Simulation summary

1. Sc2AlN3 (space group C2/m), [010], [100] shear strain component = +2.25%: DFT-HSE06 theoretical minimum direct band gap 2.423 eV, strain energy E_s 2.336 meV per atom, τ 3.216 GPa
2. SnSi2 (space group I41/amd), -2.25% biaxial (001) strain at constant perpendicular cell length: DFT-HSE06 theoretical minimum direct band gap 0.660 eV
3. MgZn3Se4 (space group P-4m2), fixed MgZn3S4 cell: DFT-r2SCAN theoretical minimum direct band gap 2.792 eV
4. Fr2K2OBr2 (space group I4/mmm): PBE0-1/3 theoretical minimum direct band gap 3.547 eV